Computed values

| Crystal | Symmetry | Case | Theory | Remark | Formation energy per atom [eV atom⁻¹] |
|---|---|---|---|---|---|
| Ta₃C₂ | P6₃/mmc | - | DFT-PBEsol | doubtful: it includes the strain energy of another functional's geometry | -0.38 |
| rhombohedral LaGaO₃ | R3̄c | initial symmetry R3̄c | DFT-PBE | - | -2.68 |
| GeZr₂O₆ | C222 | - | SevenNet-l3i5 (machine-learned potential) | - | -2.61 |
| MgZr₂N₃Br | P4/mmm | - | PET-OMAD-S (machine-learned potential) | - | -1.48 |